Computed values

crystal & space group & case & theory & atomic volume [Å³ per atom] \\
\hline
PtPd₃Ge₂Si₂ & Pm, No. 6 & - & MACE-MPA-0 (machine-learned potential) & 15.7 \\
GeSnO₂ & P4mm, No. 99 & pressurized to 2 GPa & PBE+D3 & 15.6 \\